Calculated properties

According to rVV10, rhombohedral GeSc<sub>2</sub>Se<sub>4</sub> (space group R3m, no. 160) has a density of states N(E) averaged over approximately E<sub>F</sub> ± 0.2 eV of 0.138 states/eV per atom.